Calculated properties

Mg₂ZrTiO₆ (space group R3) was studied in HSE06+BSE, where its median energy of the optical transitions equals 7.918 eV.
Within rev-vdW-DF2, VSe₂H (space group R3m) is found to have a median energy of the optical transitions of 3.097 eV.
Within rev-vdW-DF2, CuNCO (space group P2₁/m) is found to have a median energy of the optical transitions of 4.338 eV.
Mg₄Ag₂InGaS₈ (space group Amm2) was studied in GW (G₀W₀@r²SCAN), where its median energy of the optical transitions equals 7.964 eV.